Computed values

Formula; System; Functional; Remark; E_rel (reference: AbBcA BcAaB stacking) [meV per unit cell]
bilayer of α-In2Se3-type Ga2Te3 (fourfold side up) on α-In2Se3-type Ga2Te3 (fourfold side down) in AbBcA AbCcA stacking; stacking listed bottom to top, anions in uppercase; HSE06-D3(BJ) on r²SCAN+rVV10 geometries; "not checked against measurements; a layer's own planes slip at some shifts, so it may keep its form only by symmetry; rough at this method's coarser settings; sensitive to the layer spacing, which this method didn't relax"; 203.57